Calculated properties

Calculations on diffusion of W along the (11-22)[1-100] symmetric tilt GB in hcp Ru with r²SCAN (remark: this method missed its lab check) yield an E_a along [1-100], with any defect formation energy included of 4.25 eV, an E_a along [11-2-3], with any defect formation energy included of 3.65 eV, an activation energy in the easiest direction minus the bulk value of -1.62 eV and a segregation-corrected activation energy difference, Q_gb + E_seg − Q_bulk (easiest direction) of -1.78 eV.

Calculations on H diffusion along the Σ9 (221)[1-10] symmetric tilt grain boundary in fcc Cu with r²SCAN (remark: this method missed its lab check) yield an E_a along [1-10], with any defect formation energy included of 0.16 eV, an E_a along [11-4], with any defect formation energy included of 0.42 eV, an activation energy in the easiest direction minus the bulk value of -0.20 eV and a segregation-corrected activation energy difference, Q_gb + E_seg − Q_bulk (easiest direction) of -0.40 eV.